Calculated properties

Task: estimate the DFT-LDA result for the V_Ce^{0} defect in tetragonal cerium(IV) oxide [I4_1/amd] (supercell of 30 atoms) (remark: doubtful: the moment doesn't fit the electron count, so bands are partly filled on this k-mesh).
Answer: calculated widest gap near the Fermi level 1.862 eV and calculated gap between filled and empty levels 0.000 eV
When undoped CeO2 (Fm-3m) is measured, the band gap is 3.19 eV.

Q: What does PET-MAD-S 1.6 (machine-learned potential) give for orthorhombic Al2 Ga1 In5 Sb8 [Imm2]?
A: The bulk modulus is 45 GPa.

Task: estimate the SevenNet-l3i5+D3(BJ) (machine-learned potential) result for monoclinic Bi2 S3 Sb2 Se3 [Cm].
Answer: volume 25.4 Å³/atom

Q: What does HSE06 hybrid DFT give for monoclinic aluminium niobate(100) surface [C2/m] (11.7 Å thick layer)?
A: The calculated smallest direct gap is 4.898 eV.

Task: estimate the DFT-LDA result for tetragonal Ni2 Sc2 Sn1(100) surface [P4/mbm] (3.5 Å thick layer).
Answer: density of states within about 0.2 eV of the Fermi level 0.629 states/eV per atom

Q: What does DFT-LDA give for trigonal Ba1 Cd2 Sb2(10-11) surface [P-3m1] (3.7 Å thick layer)?
A: The ionization potential is 3.92 eV.

Task: estimate the r2SCAN meta-GGA result for a neutral Ba vacancy in tetragonal BaTiO3 [P4mm] (30-atom cell, from the pure elements) (remark: doubtful: it includes the strain energy of another functional's geometry).
Answer: formation energy 9.84 eV

Q: What does DFT (PBE) give for orthorhombic Ge1 O4 Si1(110) surface [C222_1] (15.0 Å thick layer)?
A: The ionization potential is 8.29 eV.

Q: What does DFT-LDA give for the V_Zn^{0} defect in zinc-blende ZnS (supercell of 32 atoms) (remark: doubtful: the moment doesn't fit the electron count, so bands are partly filled on this k-mesh)?
A: The net spin moment of the cell is 0.554 μB and the largest spin moment on one atom is 0.081 μB.

Task: estimate the PET-OMat-S (machine-learned potential) result for orthorhombic Ge1 N2 Sn1(010) surface [Ima2] (3.9 Å thick layer).
Answer: surface energy 0.94 J/m2

Q: What does PBE+D3(BJ) give for the S_i^{0} defect in hexagonal niobium disulphide [P6_3/mmc] (supercell of 24 atoms)?
A: The largest shift of a host atom is 2.464 Å.

Q: What does PET-OMat-S (machine-learned potential) give for the V_W^{0} defect (next to 6 Se) in trigonal Mo1 Se4 Te4 W3 [P3m1] (36-atom simulation cell, with respect to the elemental phases) (remark: doubtful: it includes the strain energy of another functional's geometry)?
A: The formation energy is 3.76 eV.

Task: estimate the DFT (PBEsol) result for orthorhombic Co1 Mn1 P1(010) surface [Pnma] (5.1 Å thick layer) (remark: doubtful).
Answer: density of states within about 0.2 eV of the Fermi level 0.611 states/eV per atom and spin polarisation near the Fermi level -9.42 %

Task: estimate the PBE+D3(BJ) result for monoclinic S1 Se3 Zr2 [Cm].
Answer: calculated band gap 0.16 eV

Task: estimate the DFT-LDA result for Ge substituting for Al in Sc4InAl2GaN8 [P2/m] (1 in 4) (remark: doubtful: it includes the strain energy of another functional's geometry).
Answer: substitution energy 3.37 eV

Q: What does DFT (PBEsol) give for the V_O^{0} defect in cassiterite (stannic oxide) (supercell of 24 atoms)?
A: The mean outward shift of the defect site's first shell of neighbours is -0.060 Å and the largest shift of a host atom is 0.077 Å.

Task: estimate the DFT (PBE) result for Ti2HfVO8 [Pm].
Answer: mean distance from V to its 5 nearest neighbours 1.878 Å and mean distance from Hf to its 5 nearest neighbours 2.018 Å

Task: estimate the r2SCAN meta-GGA result for the Ni_Mo^{0} defect (next to 8 Al and 2 Cu) in tetragonal Al8 Cu1 Mo2 Ni1 [P4/mmm] (supercell of 24 atoms).
Answer: density of states within about 0.4 eV of the Fermi level 0.321 states/eV per atom

Q: What does PET-OMat-S (machine-learned potential) give for trigonal Cd2 Mg3 Te6 Zn1 [P31m]?
A: The volume is 34.2 Å³/atom.

Task: estimate the DFT (PBEsol) result for the (111) surface of Cu2O [Pn-3m] (12.2 Å film).
Answer: surface energy 0.91 J/m2

Q: What does PET-OMat-S (machine-learned potential) give for a 2D form of monoclinic Se4 Sn1 Zr1 [P2/m] (layer number N = 1) (remark: doubtful: it includes the strain energy of another functional's geometry)?
A: The formation energy is -0.80 eV/atom.

Q: What does DFT (PBE) give for the Sn_In defect in α′-Ag3In [Pm-3m] (substitution level 1/8) (remark: doubtful)?
A: The density of states within about 0.4 eV of the Fermi level is 0.339 states/eV per atom.

Q: What does DFT (PBE) give for orthorhombic O4 Ti1 W1(100) surface [Imm2] (4.0 Å thick layer)?
A: The largest spin moment on one atom is 0.937 μB.

Task: estimate the PW91 result for the (110) surface of V2ZnAl [P4/mmm] (9.1 Å film) (remark: doubtful: it includes the strain energy of another functional's geometry).
Answer: surface energy 1.78 J/m2